According to r2SCAN+rVV10, Ba2P2S6 (P21/c) has an electron effective mass m$_{e}$* at 25° from the (001) normal of 0.85 m_0, a conduction-band effective mass along b of 1.7 m_0 and a m$_{e}$* (25° from [100]) of 2.4 m_0. According to r2SCAN+rVV10, CsKPb$_{2}$Cl$_{6}$ (No. 146) has a DOS effective mass m$_{d}$* of the conduction band of 2.1 m_0, a N$_{c}$ at 300 K of 7.8e+19 per cm³, an energy separation between the two lowest conduction bands of 0.01 eV, a hole effective mass m$_{p}$* of 0.45 m_0, a valence band DOS mass of 0.43 m_0 and an effective density of states in the valence band at 300 K of 7e+18 per cm³. According to HSE, C$_{11}$H$_{14}$N$_{4}$ (No. 2) has a calculated bandgap energy of 4.38 eV. At the r2SCAN+rVV10 level, CsSrCuBr$_{4}$ (No. 11) shows an E$_{f}$ of -1.74 eV/atom. At the r²SCAN level, Mg$_{7}$In$_{2}$Ga (No. 156) shows a product of resistivity and electron mean free path along the least favourable axis of 23.6 ×10⁻¹⁶ Ω m². According to r²SCAN, La$_{6}$Ag$_{2}$Au (No. 164) has a N(E$_{F}$) with SOC of 0.96 per eV per atom. At the r2SCAN+U level, Ca$_{2}$MnO$_{3}$ (No. 164) shows a shear modulus of elasticity of 69.7 GPa, a Young's modulus of elasticity of 177 GPa, a Poisson's ratio of 0.27, a density of 3.97 g/cm³, a bulk modulus (K) of 129 GPa and a universal anisotropic index of 0.16. According to r²SCAN, BaAg$_{2}$Sn$_{2}$ (No. 139) has an ω$_{p}$ of 5.18 eV, an rms Fermi velocity ⟨v_F²⟩^(1/2) of 8.88 ×10⁵ m/s, a ρλ of 16.7 ×10⁻¹⁶ Ω m², a smallest principal plasma frequency of 4.66 eV, a largest intraband plasma frequency of 6.08 eV and a product of bulk resistivity and mean free path (ρ$_{0λ}$) along the optimal axis of 13.3 ×10⁻¹⁶ Ω m². According to r²SCAN, InHfNbO$_{6}$ (No. 163) has a shortest Nb–O distance of 1.99 angstrom, a shortest Hf–O distance of 2.08 angstrom and a shortest In–O distance of 2.21 angstrom. According to r²SCAN, Ba$_{8}$PtSi$_{2}$O$_{14}$ (No. 12) has a bandgap (r2SCAN, SOC not included) of 2.67 eV. According to r²SCAN, MnPd$_{2}$Au$_{5}$ (No. 55) has a product of resistivity and electron mean free path along the least favourable axis of 18.9 ×10⁻¹⁶ Ω m². At the r2SCAN+U level, LiCuMnCl$_{4}$ (No. 74) shows a hull distance of 14 meV per atom and a density of 3.18 g/cm³. According to r2SCAN+rVV10, BaGa$_{2}$Po$_{4}$ (No. 97) has an electron eff. mass (ab plane) of 0.19 m_0 and a m$_{e}$* along c of 0.21 m_0. According to r²SCAN, Na$_{2}$Sc$_{2}$Bi$_{2}$O (No. 139) has a DOS at the Fermi level of 0.050 per eV per atom. At the r²SCAN level, Ta$_{5}$Si (No. 65) shows a lightness (L*) of 80, a CIE 1976 a* coordinate of 1, a colour coordinate b* of 5 and a colour coordinate C* (CIELAB) of 6. At the r²SCAN level, Ba$_{3}$Ge$_{2}$ (No. 127) shows an electron occupation of the 5p subshell per barium atom of 6.0, a centroid of the occupied Ba 5p PDOS (E$_{F}$ = 0) of -14.00 eV, an electron occupation of the 4s subshell per germanium atom of 1.7, a centroid of the occupied Ge 4s PDOS (E$_{F}$ = 0) of -7.53 eV, an electron occupation of the 4p subshell per germanium atom of 3.8 and a centroid of the occupied Ge 4p PDOS (E$_{F}$ = 0) of -1.34 eV.